Calculated properties

## vacuum-separated ZrO2 (100) slab containing 6 cation layers and constructed from the monoclinic structure (space group P21/c), with 3 adsorbed H2O per face in a 28 Å² surface unit cell
r2SCAN+rVV10 results
remark: not checked against measurements; some molecules are loosely bound and turn easily; sensitive to the arrangement of H
vacuum-level difference ΔE_vac between the two sides (absolute value): 0.02 eV
ΔIP vs. bare film (bulk VBM reference, mean of both surfaces): -1.24 eV

## (111) slab in vacuum with 5 cation layers cleaved from bulk cubic HfO2 (space group P-43m), 2 O replaced by NH on each surface per 44 Å² cell
r2SCAN on r2SCAN+rVV10 geometries results
remark: not checked against measurements; the film left that phase as it relaxed, and what it became depends on the search; sensitive to the arrangement of H
vacuum-level difference ΔE_vac between the two sides (absolute value): 1.94 eV

## freestanding (110)-oriented Hf0.5Zr0.5O2 thin film 8 cation layers thick, cut from the ferroelectric orthorhombic Pca2_1 phase, c as the polar axis, Hf layers alternating with Zr layers, each surface carrying 3 adsorbed HF per 37 Å²
r2SCAN+rVV10 results
remark: not checked against measurements; sensitive to the arrangement of H
vacuum-level difference ΔE_vac between the two sides (absolute value): 0.00 eV
ΔIP vs. bare film (bulk VBM reference, mean of both surfaces): 1.75 eV